DFT results

We ran DD-r2SCAN on a substitutional ruthenium impurity at the hafnium site (Ru_Hf) in monoclinic hafnium oxide (net spin moment: 1 μB for charge -3, 0 μB for charge -4, metastable defect configuration for charge -3) (remark: one charge is never the lowest (negative U); a lower electronic state was found; such values missed their lab check) and found that its Franck–Condon relaxation energy in charge state -3 after a vertical transition from charge state -4 is 1.79 eV and its Franck–Condon relaxation energy in charge state -4 after a vertical transition from charge state -3 is 1.88 eV.

When a substitutional iron impurity at the silicon site (Fe_Si) in β-silicon nitride (net magnetization 5 μB (q = -1), 4 μB (q = -2)) is calculated with r²SCAN (remark: such values missed their lab check), the Franck–Condon relaxation energy in charge state -1 after a vertical transition from charge state -2 is 0.56 eV, the electron–phonon coupling strength (Huang–Rhys factor) in charge state -1, from the geometry of charge state -2 is 6.5, the 1D effective phonon energy ħΩ, charge -1, -1/-2 CCD is 73 meV, the Franck–Condon relaxation energy in charge state -2 after a vertical transition from charge state -1 is 0.54 eV, the electron–phonon coupling strength (Huang–Rhys factor) in charge state -2, from the geometry of charge state -1 is 6.4 and the 1D effective phonon energy ħΩ, charge -2, -1/-2 CCD is 70 meV.